Calculations on the aqueous species Zr(OH)2(H2O)6²⁺ (dodecahedral, singlet) with ωB97M-V/SMD//B3LYP-D4 with no outer waters yield a min. Zr–O(hydroxo) Wiberg bond order (WBO) of 0.87, a Zr–OH Wiberg bond order (highest value) of 0.89, a lowest Zr–OH2 Wiberg bond index of 0.27 and a max. WBI(Zr–OH2) of 0.33.

With harmonic transition-state theory on RPBE//rev-vdW-DF2, we obtain for the reaction Ru(cymene)(chd)* → Ru(cyclo[CH2CHCHCHCHCH])(cymene)* + H* on Ru(0001) precovered with 5.7 NH per nm² (1.59 nm² cell, chd: 1,3-cyclohexadiene, cymene: p-cymene) (remark: any barrier to entering the layer is left out; may be too fast, as any rise to the separated fragments isn't counted) a log10 of the probability of reaction per impinging gas molecule at 300 °C, provided the layer does not block it of -20.8.

Calculations on the reaction Mo((CH3)3CN)2(N(CH3)2)2* → Mo((CH3)3CN)2(N(CH3)2)* + N(CH3)2* on Mo(110) with rev-vdW-DF2 yield a breaking Mo-N bond distance at the TS of 2.81 Å, a TS imaginary mode frequency with a frozen slab (absolute value) of 241 1/cm, a net Bader charge of the adsorbate at the transition state of -1.68 e and a ZPE correction to Ea,fwd of -0.03 eV.

Calculations on GaEt3 adsorbed on bare RuAl(110) (coverage 1.00 per nm², intact) with r2SCAN+rVV10 (remark: this method missed its lab check; partly dissociated, with a bond stretched by over 18%; at best metastable, as a reacted form is lower in r2SCAN+rVV10) yield an adsorption energy (negative if bound) of -2.44 eV.

With LC-ωPBE-D3(BJ)/SMD//B3LYP-D4, we obtain for the reaction Si(SiH3)2F-SiH3 + HF2⁻ (Si-Si cleavage, aqueous, Si cluster model) (3 further explicit waters, etchant at 1 mol/L, an alternative to the lowest path found, associative path) (remark: this method missed its lab check; rough, as a constrained structure stands in for a saddle) a Gibbs energy of activation at 25 °C taken as the largest increase from the reactants or any preceding minimum of 97.8 kJ/mol.

Calculations on the isolated neutral Fe–Ir diatomic system (lowest electronic state found, relative to the separate atoms) with scalar-relativistic MP2 (remark: not checked against measurements; lacks spin-orbit coupling, which matters here; less sure, as one determinant describes the pair poorly) yield an E_int at R = 2 Å of -1.588 eV.

Calculations on the band of the Si-O stretch of O bonded to Hf and Si (mixed with the Hf-O stretch of O bonded to Hf and Si; one mode per cell) at the reacting site before the step O-HfCl3* + H2O → O-HfCl2(OH)* + HCl (earlier: HfCl4 binds at O-H and loses Cl as HCl) on hydroxylated α-cristobalite SiO2(101) (single silanols, 4.9 OH/nm²) (1.6 nm² cell) with GGA-PBEsol yield a mean length of the bonds involved in the stretch of 1.629 Å.

Calculations on the gas-phase reaction Co(acac)2 + HF → CoF(acac) + Hacac (acac: acetylacetonato) with r2SCAN-D4//PBE0-D3(BJ) (remark: not checked against measurements; the saddle lies below the separated products; the barrier from the reactants' complex may be much higher) yield a ΔH‡ (298 K), one step, relative to separated reactants of -1.1 kJ/mol.

Calculations on a TiC(001)/P4mm-BaTiO3(001)/TiC(001) capacitor under short-circuit boundary conditions (17 cation planes thick, ending in TiO2, rock-salt TiC strained to fit the film, abrupt single-domain model) with PBEsol on r2SCAN+rVV10 geometries (remark: the same calculation in r2SCAN+rVV10 missed its lab check; the electrode is strained by up to 8.2%; carriers spilled into the film in r2SCAN+rVV10, so barriers and fields reflect a pinned band edge, not the interface; includes any change in the interface's bonding) yield a change in electron Schottky barrier height on polarization reversal (P away from minus toward the electrode) of 0.72 eV.

With r2SCAN+rVV10, we obtain for Mn_6 cluster on the clean TiN(100) surface (lowest heaped or upright form) a minimum Mn–Mn distance within the cluster of 2.56 Å, a distance to the nearest surface N atom of 1.98 Å, a qB(cluster) of 0.82 e, a net spin magnetization of the cluster by Hirshfeld partitioning of 7.9 μB and a cluster adhesion energy referenced to the unrelaxed gas-phase cluster in its supported shape (positive means bound) of 8.95 eV.

With HSE06 on r2SCAN+rVV10 geometries, we obtain for ZrO2:Sr (Pca2₁, 3.12% cation-site substitution, 1.56% of O sites vacant for charge balance) ((001) film at 0% biaxial strain, one quasi-random Zr31SrO63 cell, lowest unconstrained path found for polarization reversal in 32 formula units) a theoretical band-gap energy (at the transition state) of 5.17 eV.

With HSE, we obtain for polar orthorhombic (Pca21) Hf0.5Zr0.5O2 with Se on 3.12% of the anion sites (stress-free, one quasi-random Hf16Zr16O62Se2 cell, single domain, axis 1 the long one and 3 along the polarization as counted from fluorite) (remark: not checked against measurements) an e33 of -1.48 C/m², an e31 of -1.68 C/m², an e32 of -1.98 C/m², an e15 of -0.33 C/m² and an e24 of 0.52 C/m².

With r2SCAN + spin-orbit coupling, we obtain for strontium nickel phosphide (SrNi2P2) [I4/mmm] (r2SCAN structure) a mean Fermi velocity vF of 5.26 ×10⁵ m/s.

Calculations on the reaction SiHCl3 → SiHCl2* + Cl* on bare Ge(100), with buckled dimers (p(2×2)) (1.28 nm² cell) with HSE06-D3(BJ)//r2SCAN+rVV10 (remark: not checked against measurements) yield a reaction energy from the separated reactants to the adsorbed products of -1.85 eV.

With HSE06-D3(BJ)//r2SCAN+rVV10, we obtain for the reaction WCl5 → WCl4* + Cl* on OH-terminated amorphous Al2O3 (7.2 OH nm⁻²) (1.11 nm² cell) (remark: r2SCAN+rVV10 missed its lab check on barriers; a higher saddle may lie on the way; an unconfirmed saddle; includes a surface proton's move; one patch of a glass that a learned potential made; other bonds change too; the adsorbed molecule has a nearly broken bond; the slab has a lower form) an activation energy from the adsorbed state of 0.38 eV.

With TASK, we obtain for an O vacancy with 2 N in place of 2 O beside it near the interface of amorphous SiO2 on amorphous InGaZnO4 (1.3 Å into the amorphous InGaZnO4 from interface 1) (remark: one site in one model; a metastable level in HSE06; the glass itself may hold the carrier; the same calculation in HSE06 missed its lab check) an Et − Ev (+1/0), a-InGaZnO4 of 0.46 eV.